Computed values

HSE06 predicts that Ba2PdPtO6 (P-3m1) has a computed band gap of 2.86 eV.
r2SCAN+rVV10 gives Ir3AuBi8 (R-3) a computed band gap of 0.00 eV.
HSE06 predicts that Na3Sr2TaO6 (C2/m) has a computed band gap of 5.31 eV.
HSE06 gives HfRh4Zn2Si (P4/mmm) a computed band gap of 0.00 eV.
HSE06 predicts that SrHfZr2N4 (R3m) has a computed band gap of 0.00 eV.
HSE06 predicts that Rb2PdI2Br4 (I4/mmm) has a computed band gap of 1.05 eV.
HSE06 predicts that TlOH (P21) has a computed band gap of 1.85 eV.
HSE06 predicts that Tl2V5O13 (I4mm) has a computed band gap of 2.56 eV.
HSE06 gives AgPd2Rh3Se8 (R3m) a computed band gap of 0.00 eV.
HSE06 gives Cs2CeS3 (Cmcm) a computed band gap of 2.29 eV.
HSE06 gives HgBF4 (C2/m) a computed band gap of 4.15 eV.
r2SCAN predicts that Mo2CrB2 (P4/mbm) has a computed band gap of 0.00 eV.
HSE06 predicts that Ca2CuUS5 (Cmc21) has a computed band gap of 1.55 eV.
HSE06 gives NiS6Br2 (P-1) a computed band gap of 2.22 eV.
GW (G0W0 from r2SCAN) predicts that InGaAs2 (I-42d) has a computed band gap of 0.86 eV. In experiments on Ga0.5In0.5As (alloy, F-43m), the band gap is 0.75 eV.
HSE06 gives C8H16N2O2 (P21/c) a computed band gap of 5.53 eV.
HSE06 gives K3GeO3(NH2) (P-1) a computed band gap of 5.00 eV.
HSE06 gives CeAcSbO2 (I4mm) a computed band gap of 0.00 eV.
r2SCAN+U+rVV10 predicts that Mn(H2PO4)2·2H2O (P21/c) has a computed band gap of 4.57 eV.
r2SCAN+rVV10 gives C14H15ClN2O2S (P-1) a computed band gap of 2.99 eV.
HSE06 gives CaMgTi2O6 (R3) a computed band gap of 5.26 eV.
HSE06 gives RbSe6 (C2/c) a computed band gap of 0.00 eV.
r2SCAN gives Mg6Ga3Sn (P21/c) a computed band gap of 0.00 eV.
HSE06 gives C10H17N3O5 (P-1) a computed band gap of 4.64 eV.